Calculated properties

* As1 Ba1 F1 Se2 (P1̄, triclinic): r2SCAN+rVV10 shifted to the HSE06 gap long-wavelength refractive index 2.40, clamped-ion dielectric permittivity ε(∞) 5.75, real refractive index (589 nm) 2.64, long-wavelength birefringence 0.296, birefringence (λ = 589 nm) 0.436, direct optical absorption onset E_onset at 1 μm⁻¹ 2.47 eV
* C₁₈H₁₂N₄ (P1̄, triclinic): r2SCAN+rVV10 shifted to the HSE06 gap long-wavelength refractive index 2.10, clamped-ion dielectric permittivity ε(∞) 4.43, real refractive index (589 nm) 2.99, long-wavelength birefringence 1.165, birefringence (λ = 589 nm) 2.929, direct optical absorption onset E_onset at 1 μm⁻¹ 2.16 eV
* Br6 Fe1 Th1 (C2/c, monoclinic): r2SCAN+U+rVV10 shifted to the HSE06 gap long-wavelength refractive index 1.95, clamped-ion dielectric permittivity ε(∞) 3.79, real refractive index (589 nm) 2.00, long-wavelength birefringence 0.045, birefringence (λ = 589 nm) 0.053, Abbe no. 24
* Pb3SI3Br (P21/m): r2SCAN+rVV10 shifted to the HSE06 gap long-wavelength refractive index 2.59, clamped-ion dielectric permittivity ε(∞) 6.70, real refractive index (589 nm) 2.81, long-wavelength birefringence 0.089, birefringence (λ = 589 nm) 0.116, direct optical absorption onset E_onset at 1 μm⁻¹ 2.96 eV
* CHKN₄O (P2₁/c, monoclinic): r2SCAN+rVV10 shifted to the HSE06 gap long-wavelength refractive index 1.66, clamped-ion dielectric permittivity ε(∞) 2.75, real refractive index (589 nm) 1.68, long-wavelength birefringence 0.301, birefringence (λ = 589 nm) 0.323, Abbe no. 38
* LiVO2 (C2/m): r2SCAN+U shifted to the HSE06 gap long-wavelength refractive index 2.14, clamped-ion dielectric permittivity ε(∞) 4.57, real refractive index (589 nm) 2.27, long-wavelength birefringence 0.433, birefringence (λ = 589 nm) 0.650, direct optical absorption onset E_onset at 1 μm⁻¹ 3.01 eV
* Co1 Rb1 Se3 Ti1 (P2₁/m, monoclinic): r2SCAN shifted to the HSE06 gap long-wavelength refractive index 3.18, clamped-ion dielectric permittivity ε(∞) 10.1, real refractive index (589 nm) 3.09, long-wavelength birefringence 1.063, birefringence (λ = 589 nm) 0.619, direct optical absorption onset E_onset at 1 μm⁻¹ 0.94 eV
* Cs1 Pr1 S2 (R3̄m, rhombohedral): r2SCAN+rVV10 shifted to the HSE06 gap long-wavelength refractive index 2.17, clamped-ion dielectric permittivity ε(∞) 4.72, real refractive index (589 nm) 2.28, long-wavelength birefringence 0.078, birefringence (λ = 589 nm) 0.100, Abbe no. 14
* hafnium germanate (I4₁/a, tetragonal): r2SCAN shifted to the HSE06 gap long-wavelength refractive index 2.00, clamped-ion dielectric permittivity ε(∞) 3.99, real refractive index (589 nm) 2.03, long-wavelength birefringence 0.048, birefringence (λ = 589 nm) 0.051, Abbe no. 54
* Bi1 Na1 O1 Sr2 (P4/mmm, tetragonal): r2SCAN+rVV10 shifted to the HSE06 gap long-wavelength refractive index 2.77, clamped-ion dielectric permittivity ε(∞) 7.70, real refractive index (589 nm) 3.06, long-wavelength birefringence 0.233, birefringence (λ = 589 nm) 0.061, direct optical absorption onset E_onset at 1 μm⁻¹ 1.01 eV
* potassium orthogermanate (P1̄, triclinic): r2SCAN shifted to the HSE06 gap long-wavelength refractive index 1.61, clamped-ion dielectric permittivity ε(∞) 2.60, real refractive index (589 nm) 1.63, long-wavelength birefringence 0.013, birefringence (λ = 589 nm) 0.014, Abbe no. 42
* LaCuO3 (P4/mbm): r2SCAN shifted to the HSE06 gap long-wavelength refractive index 3.35, clamped-ion dielectric permittivity ε(∞) 11.2, real refractive index (589 nm) 5.22, long-wavelength birefringence 0.162, birefringence (λ = 589 nm) 0.542, direct optical absorption onset E_onset at 1 μm⁻¹ 2.27 eV